First-principles data

[GGA-PBEsol] BaCN2 (C2/m): unit-cell edge length a = 7.367 Å, b lattice parameter = 4.252 Å, c = 5.647 Å, ρ = 3.702 g/cc, mean nearest-neighbor separation = 1.624 Å, mean bond length at the Ba site for 6-fold coordination = 2.778 Å; vs measured: BaCN2 (orthorhombic, Pn21a or Pnma): density = 3.11 g/cm³ (single crystal, X-ray density, X-ray diffraction)